A 2D slab of SnPtS4 was studied in DFT (LDA), where its mean electron mass equals 0.49 m_e.